Crystal & Space group & Functional & Result \\
\hline
tribarium tungstate & P$\bar{1}$ & r²SCAN & density 6.89 g/cm³; cohesive energy 6.03 eV/atom \\
AgTlOF$_2$ & Cmcm & r²SCAN & density 8.52 g/cm³; cohesive energy 3.17 eV/atom \\
NiBaSi$_2$O$_6$ & I4/mmm & r2SCAN+rVV10 & density 4.32 g/cm³; energy above the lowest-energy combination of other phases 43 meV/atom; cohesive energy 6.16 eV/atom \\
Pb$_3$Ni$_2$La$_{12}$ & I4/mmm & r²SCAN & density 7.32 g/cm³; energy above the lowest-energy combination of other phases 68 meV/atom; cohesive energy 4.19 eV/atom; Fermi-level density of states 0.90 per eV per atom \\